Relaxed structures from a DFT study of the gas-phase reaction WF6 + Si(NH2)(OSiH3)3 → W(NH2)F5 + SiF(OSiH3)3; second reactant: a molecular model of an amino group on oxide, surface modeled: silicon oxynitride

They can include metastable forms and fragments. Learned potentials proposed many of the starting structures.

The reactants' complex (6 F, 11 H, 1 N, 3 O, 4 Si and 1 W atoms, singlet), relaxed in ωB97X-D3(BJ):
26
pbc="F F F"
W -2.498 -0.155 -1.288
F -1.889 1.566 -1.706
F -3.807 0.894 -0.492
F -1.836 -0.008 0.476
F -2.064 -1.944 -0.944
F -4.075 -0.999 -1.777
F -2.227 -0.359 -3.125
N -0.257 -0.321 -1.568
H -0.103 -1.261 -1.928
H -0.048 0.318 -2.333
Si 0.867 -0.017 -0.21
O 2.321 -0.075 -0.914
Si 3.897 -0.082 -0.426
H 3.984 0.374 0.984
H 4.434 -1.459 -0.542
H 4.66 0.833 -1.306
O 0.604 1.452 0.364
Si -0.261 2.442 1.367
H -0.583 1.723 2.621
H 0.614 3.601 1.668
H -1.493 2.898 0.69
O 0.735 -1.216 0.843
Si -0.084 -1.895 2.107
H -1.205 -2.714 1.598
H 0.889 -2.757 2.821
H -0.576 -0.838 3.02

An intermediate (6 F, 11 H, 1 N, 3 O, 4 Si and 1 W atoms, singlet), relaxed in ωB97X-D3(BJ):
26
pbc="F F F"
W 1.762 -1.854 1.664
F 0.427 -1.291 0.045
F 2.918 -1.161 0.412
F 0.127 -2.064 2.488
F 2.272 -1.247 3.349
F 3.171 -2.961 2.115
F 1.276 -3.383 0.752
N 1.198 0.19 1.645
H 0.732 0.434 2.514
H 2.01 0.792 1.541
Si 0.007 0.415 0.131
O -1.172 0.862 1.178
Si -2.767 1.158 0.843
H -3.394 1.549 2.129
H -3.435 -0.061 0.324
H -2.904 2.266 -0.132
O 1.066 1.496 -0.5
Si 1.026 2.192 -2.004
H 2.2 3.097 -2.069
H -0.216 2.98 -2.19
H 1.142 1.163 -3.066
O -0.951 0.22 -1.226
Si -1.494 -0.94 -2.248
H -2.172 -2.028 -1.495
H -0.368 -1.519 -3.024
H -2.461 -0.305 -3.177
